1. Ag2 Au3 Cu12 Zn10 in C2/m, no. 12, two solute atoms near each other: CHGNet 0.3.0 (machine-learned potential) interaction energy of the pair (negative for attraction) 0.094 eV
2. Al8 Co7 Ti1 in Cmmm, no. 65, intermediate pair: r2SCAN (remark: doubtful: the reference from which the result counts may be unsound) interaction energy of the pair (negative for attraction) -0.429 eV
3. Al8 Fe1 Mn7 in I4/mmm, no. 139, two solute atoms near each other: HSE12s (remark: doubtful: it includes the strain energy of another functional's geometry) interaction energy of the pair (negative for attraction) 0.070 eV
4. Cr1 Mg5 O18 Si6 in Imm2, no. 44, two solute atoms near each other: r2SCAN+rVV10 (remark: doubtful: it includes the strain energy of another functional's geometry) interaction energy of the pair (negative for attraction) 0.006 eV
5. Zn6AgTi7O21 in P1, close pair: r2SCAN interaction energy of the pair (negative for attraction) -0.293 eV
6. Al1 Hf2 Ni5 Pt8 in P1, no. 1, well-separated dopants: r2SCAN+rVV10 (remark: doubtful: it includes the strain energy of another functional's geometry) interaction energy of the pair (negative for attraction) 1.428 eV
7. CuPd7Ag10 in Cm, middle pair: r2SCAN+SOC (remark: doubtful: it includes the strain energy of another functional's geometry) interaction energy of the pair (negative for attraction) 0.067 eV
8. In4Ga4Te7I in Cm, close pair: PBEsol (remark: doubtful) interaction energy of the pair (negative for attraction) -0.037 eV
9. Ca1 Pb7 Se8 in P4/mmm, no. 123, well-separated dopants: r2SCAN interaction energy of the pair (negative for attraction) -0.029 eV
10. Ti3Sn12S15P2Se13 in Cm, far pair: SevenNet-l3i5+D3(BJ) (machine-learned potential) interaction energy of the pair (negative for attraction) 0.048 eV
11. PtAu5Zn2 in Pm, close pair: MACE-MPA-0 (machine-learned potential) interaction energy of the pair (negative for attraction) 0.013 eV
12. As14 In2 Te19 in P1, no. 1, well-separated dopants: r2SCAN+D3(BJ) (remark: doubtful: it includes the strain energy of another functional's geometry) interaction energy of the pair (negative for attraction) -0.112 eV
13. Mg3Al2Pb10S15 in Cm, far pair: PET-OMat-S (machine-learned potential) (remark: doubtful: the cells may differ in a second way, such as a distortion that only some of them made, so their differences needn't come from the stated change) interaction energy of the pair (negative for attraction) 0.209 eV
14. N1 Na6 Np2 O7 in P1, no. 1, well-separated dopants: MACE-MPA-0+D3(BJ) (machine-learned potential) interaction energy of the pair (negative for attraction) -0.150 eV
15. Cd4Zn3SeS6 in C2, close pair: Stillinger-Weber (force field) interaction energy of the pair (negative for attraction) -0.047 eV
16. Ag4 Sr9 Y1 Zn2 in P1, no. 1, two solute atoms near each other: r2SCAN+SOC (remark: doubtful: it includes the strain energy of another functional's geometry) interaction energy of the pair (negative for attraction) -0.272 eV
17. Ni1 P4 Pd7 Y2 in C2/m, no. 12, well-separated dopants: r2SCAN+SOC (remark: doubtful: it includes the strain energy of another functional's geometry) interaction energy of the pair (negative for attraction) -0.076 eV
18. C9 Nb16 Y2 in C2/m, no. 12, intermediate pair: HSE06 (remark: doubtful: it includes the strain energy of another functional's geometry) interaction energy of the pair (negative for attraction) -0.164 eV
19. Ca1 Pd7 Ta8 in Amm2, no. 38, well-separated dopants: HSE06 (remark: doubtful: it includes the strain energy of another functional's geometry) interaction energy of the pair (negative for attraction) -0.720 eV
20. As5 In7 Sb3 Ti1 in Cm, no. 8, intermediate pair: PBEsol (remark: doubtful: the cells may differ in a second way, such as a distortion that only some of them made, so their differences needn't come from the stated change) interaction energy of the pair (negative for attraction) 0.215 eV
21. Al9 As2 Ga6 P10 Sb3 in C2, no. 5, intermediate pair: r2SCAN50 (remark: doubtful: it includes the strain energy of another functional's geometry) interaction energy of the pair (negative for attraction) 0.027 eV
22. WV2O5N in Pc, far pair: HSEsol (remark: doubtful: it includes the strain energy of another functional's geometry) interaction energy of the pair (negative for attraction) -0.038 eV
23. Fe1 Nb8 S9 in P1, no. 1, intermediate pair: PET-OMat-S (machine-learned potential) interaction energy of the pair (negative for attraction) -0.088 eV
24. Bi10 Ge3 Se2 Te21 in Cm, no. 8, intermediate pair: B3LYP (remark: doubtful: it includes the strain energy of another functional's geometry) interaction energy of the pair (negative for attraction) -0.349 eV
25. As2 Ca1 Sb2 Sr7 in Immm, no. 71, two solute atoms near each other: r2SCAN+SOC (remark: doubtful: it includes the strain energy of another functional's geometry) interaction energy of the pair (negative for attraction) -0.021 eV
26. Ga5 In3 Sb9 Ti1 in P1, no. 1, two solute atoms near each other: MACE-MPA-0+D3(BJ) (machine-learned potential) interaction energy of the pair (negative for attraction) -0.114 eV
27. Cu5 Ga6 Sc1 Si1 in P1, no. 1, well-separated dopants: r2SCAN (remark: doubtful: the reference from which the result counts may be unsound) interaction energy of the pair (negative for attraction) -0.038 eV
28. As6 P9 S3 Sc16 Zr2 in P1, no. 1, well-separated dopants: vdW-DF-cx (remark: doubtful: it includes the strain energy of another functional's geometry) interaction energy of the pair (negative for attraction) -0.087 eV
29. Ga9TeSe5S3 in P31m, close pair: B1WC (remark: doubtful: it includes the strain energy of another functional's geometry) interaction energy of the pair (negative for attraction) 0.094 eV
30. Al7 Ge1 Ti8 in Imma, no. 74, well-separated dopants: HSE06 (remark: doubtful: it includes the strain energy of another functional's geometry) interaction energy of the pair (negative for attraction) 0.035 eV
31. Hg2Zn6SeS7 in Cm, close pair: WC (remark: doubtful: it includes the strain energy of another functional's geometry) interaction energy of the pair (negative for attraction) 0.075 eV
32. Al13 Co1 Nb12 in P1, no. 1, intermediate pair: r2SCAN+SOC (remark: doubtful: it includes the strain energy of another functional's geometry) interaction energy of the pair (negative for attraction) 0.270 eV